GaN with Si3N4 films on its polar faces, model's 2 Ga atoms bonded to three N and one H in the GaN in a stack; PBEsol on HSE06 geometries (remark: atoms' shifts narrowly missed their lab check; one small model of the interface); avg. initial-state Ga 2p CLS vs. mean BE in the GaN interior 0.00 eV; minimum Ga 2p binding-energy shift in the initial-state approximation, referenced to the mean line inside the GaN -0.03 eV; max ΔBE(Ga 2p), initial state only, vs. the mean line inside the GaN 0.03 eV
a-HfO2/a-InGa3Zn2O8 stack, model's 13 Ga atoms bonded to five O in the amorphous InGa3Zn2O8 in a stack; PBEsol on HSE06 geometries (remark: atoms' shifts narrowly missed their lab check; one small model of the interface); mean initial-state ΔBE(Ga 2p) relative to the a-InGa3Zn2O8 interior average -0.01 eV; min ΔEB(Ga 2p, initial state) relative to the amorphous InGa3Zn2O8 interior mean -0.55 eV; maximum Ga 2p binding-energy shift in the initial-state approximation, referenced to the mean in the amorphous InGa3Zn2O8 interior 0.40 eV
amorphous Al2O3 on amorphous InGaZn4O7, model's 4 Ga atoms bonded to five O in the amorphous InGaZn4O7 in a stack; PBEsol on HSE06 geometries (remark: atoms' shifts narrowly missed their lab check; one small model of the interface); mean initial-state ΔBE(Ga 2p) relative to the a-InGaZn4O7 interior average 0.00 eV; min ΔEB(Ga 2p, initial state) relative to the amorphous InGaZn4O7 interior mean -0.31 eV; maximum Ga 2p binding-energy shift in the initial-state approximation, referenced to the mean in the amorphous InGaZn4O7 interior 0.38 eV
SiO2 on GaN(1-100), model's 64 Ga atoms bonded to four N in the GaN in a stack; PBEsol on HSE06 geometries (remark: atoms' shifts narrowly missed their lab check; one small model of the interface); avg. initial-state Ga 2p CLS vs. mean BE in the GaN interior 0.05 eV; minimum Ga 2p binding-energy shift in the initial-state approximation, referenced to the mean line inside the GaN -0.13 eV; max ΔBE(Ga 2p), initial state only, vs. the mean line inside the GaN 0.55 eV